Yb3PbO (space group Pm-3m); DFT (r2SCAN) (remark: doubtful: the average over energy may be far from the value at the Fermi level itself, and can even change the other way); density of states within about 0.4 eV of the Fermi level 7.147 states/eV per atom
Ti2IrCo2PtAl2 (space group P-4m2); revTPSS (remark: doubtful: it includes the strain energy of another functional's geometry); energy of formation -0.80 eV/atom
La8As3P3N (space group R-3m), S_P, 1 out of 6; hybrid DFT (HSE06); density of states within about 0.4 eV of the Fermi level 0.501 states/eV per atom
(11-20)-oriented FrCrSe2 surface (space group R-3m), 3.9 Å thick film; DFT-PBEsol; net moment 0.75 μB/atom
MoNi2Si3 (space group R3m), Nb_Mo, 1 out of 4; DFT-PBEsol; density of states within about 0.4 eV of the Fermi level 0.433 states/eV per atom
ordered Ba0.5Sr0.5CuSF (space group P4mm), neutral V_F, 32-site supercell, all Δμ = 0 relative to the elemental phases; DFT (r2SCAN); defect formation energy 6.71 eV
Ni2PTe2 (space group P63/mmc), Pt_Ni, 1 out of 12; PBEsol+DMFT; largest lasting moment of a d shell in the paramagnet 0.073 μB; largest instantaneous moment of a d shell 1.015 μB
ZrTi2Nb6 (space group C2/m); DFT (r2SCAN); lattice constant a 9.969 Å; lattice constant b 4.659 Å; lattice constant c 7.307 Å; density 7.495 g/cm³; mean distance to the nearest neighbour 2.793 Å; β of the conventional cell 103.6 °
(11-20)-oriented RbHS surface (space group R3m), 15.5 Å thick film; DFT-PBEsol (remark: doubtful: this method may have relaxed the cell to another structure than the given one); calculated smallest direct gap 3.052 eV
Sn5PbO8 (space group P2/m); SevenNet-0 (machine-learned potential) (remark: doubtful: it relaxed to a cell whose proportions differ from the given one's by over 8%); energy of formation -1.29 eV/atom
MgPd4Zn2Ga (space group P4/mmm), neutral V_Pd, cell size N_atoms = 32; DFT (r2SCAN); mean outward shift of the defect site's first shell of neighbours -0.031 Å; largest shift of a host atom 0.091 Å
BeAg2SnS4 (space group I-4), In_Sn, 1 out of 4; DFT (r2SCAN); substitution energy 0.17 eV
Ta2MoCN2 (space group Pm); DFT-PBEsol; density of states within about 0.4 eV of the Fermi level 0.196 states/eV per atom
(110)-oriented Fr3FeF6 surface (space group Fm-3m), 13.5 Å thick film; r2SCAN+rVV10; surface energy 0.29 J/m2
YPd2Si (space group P63/mmc), (10-10) surface, 3.7 Å film; HISS; density of states within about 0.2 eV of the Fermi level 0.325 states/eV per atom
CuGaGe (space group F-43m); PET-MAD-S 1.6 (machine-learned potential); shear modulus (Hill average) 32.48 GPa; Young's modulus (Hill average) 86.79 GPa; elastic constant C11 122.6 GPa; elastic constant C12 71.13 GPa; elastic constant C44 37.95 GPa; Poisson's ratio (Hill average) 0.336
ordered Hg0.8Mg0.2Se0.8Te0.2 (space group Imm2); hybrid DFT (HSE06); calculated band gap 0.31 eV
(10-10)-oriented Sc2HfZn6 surface (space group P6/mmm), 6.4 Å thick film; HISS; calculated band gap 0.00 eV
MnRh2Ga (space group Fm-3m), (110) surface, 6.3 Å film; DFT (r2SCAN); density of states within about 0.2 eV of the Fermi level 0.601 states/eV per atom; largest spin moment on one atom 4.220 μB
MnSn2SbO8 (space group Cmmm), neutral O vacancy (next to 1 Mn, 1 Sb and 1 Sn), 24-atom cell, from the pure elements; BLYP (remark: doubtful: it includes the strain energy of another functional's geometry); defect formation energy 2.00 eV
ordered GaP0.5As0.5 (space group P1), Sn_Ga (site 3 of 4), +2% (010) biaxial strain ({110} of the parent cubic lattice), 1 out of 16 replaced; PET-MAD-S 1.6 (machine-learned potential); substitution energy 0.90 eV
HfSi2 (space group P6222), (0001) surface, 11.3 Å film; r2SCAN+D3(BJ)-ATM; work function 3.49 eV; vs experimental value: HfSi2 (Cmcm): work function = 4.51 eV (298 K)
CaLa2Pd3 (space group P4/mmm), Y_La, 1 out of 8; DFT (r2SCAN); substitution energy -0.22 eV
IrAg2Zn5 (space group C2/m), Fe substituting for Ir, 1 in 4; DFT (r2SCAN); lattice constant a 5.585 Å; lattice constant b 5.587 Å; lattice constant c 7.954 Å; mean distance from the doped site to its 12 nearest neighbours 2.692 Å; change in volume per atom -0.205 %